Computed values

Within DFT-HSE06, Au substituting for Co in Nb2Fe3Co (space group R-3m) (1 in 4) (remark: doubtful: it includes the strain energy of another functional's geometry) is found to have a ΔE_sub of 0.64 eV.
Mg4Nb4FeRu3Ni4 (space group P-43m) was studied in PET-OMat-S (machine-learned potential), where its enthalpy of formation equals -0.12 eV atom⁻¹.
Within MACE-MPA-0 (machine-learned potential), rhombohedral Zn5SSe3Te (space group R3m) is found to have a cell volume per atom of 24.1 Å³/atom.
A substitutional lanthanum impurity at the strontium site (La_Sr) in monoclinic SrRh2As2 (space group P21/c) (1-in-8 replacement) was studied in DFT-HSE06, where its DOS within ~0.4 eV of EF equals 0.303 states/eV per atom.
A substitutional thallium impurity at the mercury site (Tl_Hg) in tetragonal Ag2HgGeTe4 (space group I-4) (1-in-4 replacement) was studied in DFT-PBEsol, where its theoretical ε(lowest unoccupied) − ε(highest occupied) equals 0.000 eV.
Within r2SCAN+SOC, the (100) surface of YZnSn2 (space group P4/nmm) (4.3 Å film) is found to have a work function φ of 4.19 eV.
A substitutional cadmium impurity at the lithium site (Cd_Li) (site 1 of 2) in wurtz-kesterite Li2ZnGeSe4 (1-in-8 replacement) was studied in DFT-HSE06 (remark: doubtful: it includes the strain energy of another functional's geometry), where its ΔE_sub equals 2.34 eV.
Within DFT-r2SCAN, a neutral vacant aluminum site (Va_Al) (site 2 of 3) in rhombohedral Al3B2N5 (space group R3m) (40 atoms/cell) is found to have a net magnetic moment of the simulation cell (spin only) of 3 Bohr magnetons and a max. atomic spin moment ms of 0.662 Bohr magnetons.
Within optB88-vdW, the hexagonal TaWCN (11-20) surface (space group P-6m2) (4.4 Å thick) is found to have a DOS within ~0.2 eV of EF of 0.773 states/eV per atom.
the trigonal Zr3NbGa2C2 (11-20) surface (space group P3m1) (6.5 Å thick) was studied in DFT-PBEsol, where its theoretical band gap equals 0.00 eV.
the tetragonal Cs2PbCl2Br2 (1 0 0) surface (space group I4/mmm) (14.0 Å thick) was studied in DFT-r2SCAN, where its specific surface energy equals 0.13 J/m2.
the hexagonal Sc6Zr2Ag (10-10) surface (space group P-62m) (21.8 Å thick) was studied in DFT-r2SCAN, where its mean nearest-neighbour distance equals 2.979 Å, its extent of the slab's atomic coordinates along the surface normal equals 20.26 Å and its minimum interatomic distance equals 2.746 Å.
Within DFT-r2SCAN, monoclinic Pb3Sn3SeTe5 (space group P2/m) is found to have a cell volume per atom of 32.8 Å³/atom.
tetragonal LaY3AgAu (space group I4/mmm) was studied in DFT-r2SCAN, where its polycrystalline P-wave velocity equals 3.450 km/s, its polycrystalline shear wave velocity equals 1.879 km/s and its θD^el equals 206.5 K.
the tetragonal Hf5C4N (0 0 1) surface (space group I4/m) (9.2 Å thick) was studied in optPBE-vdW (remark: doubtful: it includes the strain energy of another functional's geometry), where its specific surface energy equals 1.89 J/m2.
Within r2SCAN+D3(BJ), a substitutional copper impurity at the cadmium site (Cu_Cd) (site 2 of 3) in rhombohedral Cd3Zn4Te7 (space group R3m) (1-in-9 replacement) (remark: doubtful: the moment doesn't fit the electron count, so bands are partly filled on this k-mesh) is found to have a theoretical largest energy gap near the Fermi level of 1.012 eV and a theoretical ε(lowest unoccupied) − ε(highest occupied) of 0.000 eV.
Within HISS, the hexagonal TiIr3 (0001) surface (space group P63/mmc) (8.8 Å thick) is found to have a work function φ of 4.69 eV.
Within DFT-r2SCAN, the trigonal Zn2Al7 (10-10) surface (space group P-31m) (16.9 Å thick) (remark: doubtful) is found to have a DOS within ~0.2 eV of EF of 0.364 states/eV per atom.
Within DFT (LDA), Ir substituting for Si (site 1 of 2) in keatite (SiO2) (space group P43212) (1 in 12) (remark: doubtful: it includes the strain energy of another functional's geometry) is found to have a ΔE_sub of 10.27 eV.
the orthorhombic CaSn2Te3 (0 0 1) surface (space group Immm) (13.4 Å thick) was studied in DFT-HSE06, where its theoretical direct gap Eg,dir equals 0.651 eV.
The (11-20) surface of CsSnSbBr6 (space group P312) (11.2 Å film) was studied in DFT-HSE06, where its ionization energy equals 6.83 eV.
In the lab, GeTe (R3m) shows an electron affinity of 4.2 eV (2e+20 carriers per cm³, from Al-Al2O3-GeTe junction, tunnelling). A sheet of GeTe (space group P212121) (2 layers) was studied in DFT (LDA), where its conduction band minimum below the vacuum level equals 4.26 eV.
A neutral vacant aluminum site (Va_Al) (site 3 of 3) in tetragonal AgAl5 (space group P4/mmm) (24-atom cell, Al-rich growth conditions) was studied in DFT (LDA) (remark: doubtful: it includes the strain energy of another functional's geometry), where its E_form equals 0.74 eV.
Within MS-B86bl, a substitutional tin impurity at the zinc site (Sn_Zn) (next to 4 Mg and 8 Pt) in tetragonal MgPt4Zn3 (space group I4/mmm) (1-in-15 replacement) (remark: doubtful: it includes the strain energy of another functional's geometry) is found to have a ΔE_sub of 0.04 eV.
Within r2SCAN+SOC, the hexagonal LaPtPdIn (10-10) surface (space group P63mc) (12.0 Å thick) is found to have a DOS within ~0.2 eV of EF of 0.574 states/eV per atom.
Within vdW-DF-cx, Te substituting for Ga in wurtzite GaP (space group P63mc) (1 in 18) (remark: doubtful) is found to have a net magnetic moment of the simulation cell (spin only) of 0.253 Bohr magnetons and a max. atomic spin moment ms of 0.078 Bohr magnetons.
Within vdW-DF2, rhombohedral CuGeAsSe (space group R3m) is found to have a DOS within ~0.2 eV of EF of 0.157 states/eV per atom and an average band velocity magnitude at EF of 3.996 10⁵ m/s.
A substitutional iodine impurity at the selenium site (I_Se) in pyrite-type MgSe2 (1-in-16 replacement) was studied in DFT-PBEsol, where its net magnetic moment of the simulation cell (spin only) equals 0.999 Bohr magnetons and its max. atomic spin moment ms equals 0.355 Bohr magnetons.
cubic LaRhSi (space group P213) was studied in DFT-r2SCAN, where its cell parameter a equals 6.393 Å.
A neutral vacant indium site (Va_In) (site 5 of 5) in triclinic In5AlPSb5 (space group P1) (36-atom supercell, elemental reference states) was studied in DFT-HSE06 (remark: doubtful: it includes the strain energy of another functional's geometry), where its E_form equals 2.93 eV.
tetragonal FeIr5In4 (space group P4/mmm) was studied in DFT-PBEsol, where its net magnetic moment μ equals 0.40 μB per atom.
hexagonal Ba2Ag2AsSb (space group P-6m2) was studied in PET-MAD-S 1.6+D3(BJ) (machine-learned potential) (remark: without LO-TO splitting), where its maximum zone-center phonon frequency (no LO-TO splitting) equals 169 1/cm.